Simulation summary

At the DFT-HSE06 level, ZnAt2 [I-42d] shows a theoretical smallest direct gap of 2.848 eV, a hole mass (harmonic mean over directions) of 0.580 m_e, a shear modulus (Hill average) of 4.65 GPa, a Young's modulus (Hill average) of 11.20 GPa, an elastic constant C11 of 11.10 GPa and an elastic constant C12 of 0.33 GPa.

According to HSE06+D3, C<sub>2</sub>H<sub>6</sub>Cl<sub>2</sub>STe [#4] (fixed C<sub>2</sub>H<sub>6</sub>Cl<sub>2</sub>SSe cell) has a theoretical band gap of 3.40 eV.